At the r²SCAN+U level, Ru2VO6 (P21/c) shows a ΔE$_{f}$ of -1.68 eV atom⁻¹.
At the DFT (r2SCAN) level, FeZnGaGe (P21/c) shows a ΔE$_{f}$ of 0.02 eV atom⁻¹.
At the r²SCAN+rVV10 level, Sb1 Sn1 Te1 (No. 166) shows a mass density of 5.92 g/cm^3, a signed distance to the hull of all other phases (positive above) of 71 meV per atom, an atomisation energy per atom of 3.04 eV atom⁻¹ and a DOS at the Fermi level of 0.22 per eV per atom.
At the r²SCAN+D4 level, 1T'''-MoS$_{2}$ shows a net magnetization of 0.00 Bohr magnetons per atom.
According to r²SCAN+rVV10, Fe2 S2 Se1 (No. 2) has a ΔE$_{f}$ of -0.45 eV atom⁻¹.
At the r²SCAN+U level, NaAg2Cu2Fe5Se10 (I-4) shows a net magnetization of 0.00 Bohr magnetons per atom.
At the r²SCAN+rVV10 level, O1 Pb4 S3 (No. 221) shows a cell volume per atom of 24.4 Å3/atom.
According to DFT (r2SCAN), the (130) surface of V4O5 (I4/m) has a surface energy per unit area of 1.45 J m⁻².
According to r²SCAN+rVV10, ZrWS5 (Cmcm) has a theoretical energy gap of 0.00 eV.
According to DFT (r2SCAN), MnPt2B (Cmcm) has a shear modulus μ of 56 GPa and a Young's modulus of 153 GPa.
According to DFT (r2SCAN), Ge1 O4 Ta1 (No. 12) has a ΔE$_{f}$ of -2.42 eV atom⁻¹.
According to DFT (r2SCAN), Ag1 Cu2 Ir1 (No. 187) (remark: the magnetic order is undecided) has a net magnetization of 0.12 Bohr magnetons per atom.
At the DFT (r2SCAN) level, Mo1 Se4 Tl2 (No. 28) shows a ΔE$_{f}$ of -0.48 eV atom⁻¹.
According to r²SCAN+rVV10, La1 P2 V1 (No. 15) has a net magnetization of 0.00 Bohr magnetons per atom.
According to r²SCANh, Be4Ga2Ge3SiN10 (P21) has a theoretical energy gap of 4.90 eV.
According to hybrid DFT (HSE06), Ba3 Gd3 Pt1 Sr4 Te12 Y3 (No. 146) has a theoretical energy gap of 0.27 eV.